r²SCAN predicts that BeHg4SSe4 (space group R3m) has a formation energy of -0.31 eV/atom. When KHF2 (I4/mcm) is measured, the refractive index is 1.352 (at 589 nm, middle principal value). r2SCAN+D3(BJ) gives alpha-KHF2 (space group I4/mcm) a frequency of the lowest Γ-point optical mode (negative values denote imaginary frequencies) of 98.03 cm-1, a direction-averaged optical dielectric constant of 1.890, a mean long-wavelength refractive index of 1.375 and a birefringence Δn (n$_{e}$ − n$_{o}$) of -0.022. HSE predicts that In$_{2}$CuAuTe$_{4}$ (space group I$\bar{4}$2m) (on the lattice of AgCuIn2Te4) has a theoretical electronic band gap of 0.40 eV. GGA-PBEsol gives B$_{2}$NP (space group P$\bar{4}$m2) an elastic tensor component C$_{33}$ of 504.8 GPa, an elastic tensor component C$_{44}$ of 248.0 GPa, a ν (Hill average) of 0.146, a Vickers hardness (empirical model) of 32.39 GPa, an isotropic aggregate V$_{P}$ of 12.69 km s⁻¹ and a transverse sound velocity v$_{t}$ of the polycrystalline aggregate of 8.172 km s⁻¹.